Calculated properties

| crystal | system | theory | remark | result |
|---|---|---|---|---|
| SiI4 adsorbed on fluorinated α-Al2O3(0001), with 15.3 bridging F per nm² | coverage 0.73 per nm², intact | r²SCAN+rVV10 | not checked against measurements | adsorption energy (negative if bound) -0.43 eV |
| SiCl4 adsorbed on the clean p(2×2) Si0.5Ge0.5(100) surface with buckled dimers | not dissociated, surface concentration 0.82E14 cm-2 | RPBE-D3//r²SCAN+rVV10 | the same calculation in r2SCAN+rVV10 missed its lab check; one random arrangement of the alloy; at best metastable, as a reacted form is lower in r2SCAN+rVV10 | adsorption energy (negative if bound) -0.43 eV |
| SiH3(NMe2) adsorbed on bare bixbyite In2O3(111) | not dissociated, surface concentration 0.56E14 cm-2 | rev-vdW-DF2//r²SCAN+rVV10 | not checked against measurements; partly dissociated, with a bond stretched by over 18%; at best metastable, as a reacted form is lower in r2SCAN+rVV10 | adsorption energy (negative if bound) -1.15 eV |
| HNEtMe adsorbed on Ir(111), with a quarter layer of O in fcc hollows (2×2) | coverage 0.98 per nm², intact | vdW-DF2 | not checked against measurements | adsorption energy (negative if bound) -1.19 eV |
| C2H4 adsorbed on amorphous SiO2 with 4.1 OH per nm² | coverage 0.69 per nm², intact | r²SCAN+rVV10 | this method missed its lab check; one small patch, and a learned potential made the glass; the surface is metastable, as it has a lower form; at best metastable, as a reacted form is lower in r2SCAN+rVV10 | adsorption energy (negative if bound) -0.41 eV |
| MgCp2 adsorbed on bare C54-TiSi2(001) | not dissociated, surface concentration 0.64E14 cm-2 | r²SCAN+rVV10 | not checked against measurements; partly dissociated, with a bond stretched by over 18%; the thin slab distorts; the surface is metastable, as it has a lower form | adsorption energy (negative if bound) -1.47 eV |
| atomic H adsorbed on Si(111), with one H on each top Si atom | coverage 0.87 per nm² | rev-vdW-DF2//r²SCAN+rVV10 | not checked against measurements; at best metastable, as a reacted form is lower in r2SCAN+rVV10; a bond of the surface opens | adsorption energy (negative if bound) -0.91 eV; adsorption energy (against half a free H2 molecule) 1.52 eV |
| AlMe3 adsorbed on fluorinated MgO(111), with 13.1 bridging F per nm² | coverage 1.09 per nm², intact | r²SCAN+rVV10 | not checked against measurements; counts from the monomer, though the vapour can be largely dimers | adsorption energy (negative if bound) -0.46 eV |
| NH3 on a suspended single layer of WSe2 | not dissociated, surface concentration 0.66E14 cm-2 | HSE06-D3//r²SCAN+rVV10 | not checked against measurements | adsorption energy (negative if bound) -0.20 eV |
| Cl atom adsorbed on Ru(0001) at a Si precoverage of 15.7 nm⁻² | surface cell area 1.02 nm² | optB88-vdW//rev-vdW-DF2 | the same calculation in rev-vdW-DF2 missed its lab check on clean surfaces; the layer is metastable | adsorption energy (negative if bound) -3.04 eV; change in adsorption energy from the clean surface (positive if weaker) 0.90 eV |
| O2 adsorbed on bare cubic TaN(100), distorted | coverage 0.65 per nm², intact | r²SCAN+rVV10 | this method missed its lab check; the thin slab distorts; the surface is metastable, as it has a lower form; at best metastable, as a reacted form is lower in r2SCAN+rVV10 | adsorption energy (negative if bound) -4.04 eV |
| MoF6 adsorbed on Mo(110) precovered with 10.7 H per nm² | 1.12 nm² cell | rev-vdW-DF2 | this method missed its lab check on clean surfaces; a bond is so stretched that an adsorbate may be little more than its pieces; an adsorbed state may be short-lived; a ligand has nearly left the adsorbed molecule | adsorption energy (negative if bound) -2.17 eV |